Calculated properties

HSE06 on r²SCAN geometries gives an O atom (bonded to 3 In; to 3 In and 1 Zn without the defect; 1.38 Å from the defect) at interstitial H (charge -1; as a hydroxyl; nearest metals Zn at 2.4 Å, Ga at 2.5 Å, In at 2.6 Å, In at 2.7 Å and In at 2.8 Å) in amorphous In-Ga-Zn-O (In:Ga:Zn = 5:1:3) (remark: such values missed their lab check; a learned potential made the glass; metals trap two of the electrons, and in HSE06 such forms are almost never as stable as charge +1) an electric quadrupole coupling constant C_Q of the O-17 nucleus of -2.59 MHz.
hybrid DFT (HSE06) predicts that a Naᵢ center in ferroelectric LiNbO₃ (R3c, #161) (remark: the guest may have taken a host atom's site; this charge state isn't settled) has a Na–O nearest-neighbour bond length for charge +1 of 2.16 angstrom and a Na–O nearest-neighbour bond length for charge 0 of 2.16 angstrom.
LAK on r²SCAN geometries predicts that an In atom (neighbours O at 2.10, 2.15, 2.20, 2.21, 2.22 and 2.23 Å; nearest metal In at 3.20 Å; 2.76 Å from the defect) at interstitial H (charge +1; as a hydroxyl; nearest metals In at 2.5 Å, In at 2.5 Å, In at 2.6 Å, In at 2.7 Å and In at 2.8 Å) in amorphous In₂O₃ (remark: such values missed their lab check, which had only other elements; a learned potential made the glass) has a C_Q(¹¹⁵In) of -122 MHz and a quadrupolar asymmetry parameter ηQ of 0.44.
DFT (r2SCAN) predicts that an extra Mg atom in organosilicate glass (SiCOH) with one methyl group to three Si (charge +2, mean over cells) (remark: the glass is a bond-switching model) has a Bader atomic charge of Mg at the migration starting point of 1.79 e, a M_tot (initial state of migration) of 0 Bohr magnetons, a Mg nearest-neighbor distance before migration of 2.09 angstrom and a strain energy of the glass in the initial state of migration of 2.15 eV.